DFT results

hexagonal SrCu (P63/mmc, hexagonal), r2SCAN lattice parameters and atomic positions / LAK + Boltzmann transport with a constant mean free path (remark: not checked against measurements; without dispersion, so weakly bound layers or chains may lie too far apart) / Δρ⊥/ρ0 (orbital, averaged over three axes, Bλ = 100 T·nm) 3.3 % / Δρ⊥/ρ0 (orbital, averaged over three axes, Bλ = 1000 T·nm) 71 % / longitudinal orbital MR (three-axis average, field × mean free path = 100 T nm) 1.2 % / longitudinal orbital MR (three-axis average, field × mean free path = 1000 T nm) 23 %
ScRhGe (Pnma), r2SCAN structure, axes b < a < c / LAK + Boltzmann transport with a constant mean free path (remark: not checked against measurements) / Δρ⊥/ρ0 (orbital, averaged over three axes, Bλ = 100 T·nm) 0.75 % / Δρ⊥/ρ0 (orbital, averaged over three axes, Bλ = 1000 T·nm) 27 % / longitudinal orbital MR (three-axis average, field × mean free path = 100 T nm) 0.33 % / longitudinal orbital MR (three-axis average, field × mean free path = 1000 T nm) 9.8 %